Q: What does r2SCAN+rVV10 with dielectric-dependent hybrid r2SCAN band edges give for a MgSiAs₂(110)/ZnSiAs₂(110) junction (remark: this method missed its lab check)?
A: The valence offset (film less substrate) is -0.47 eV and the conduction offset (film less substrate) is -0.27 eV.

Q: What does r2SCAN+rVV10 give for CuZn(110) bonded to ReB₂(112̄0)?
A: The work of separation is 3.74 J/m², the work of adhesion (at most twice the metal's surface energy) is 3.23 J/m², the contact angle is 0 degrees and the spacing is 1.83 Å.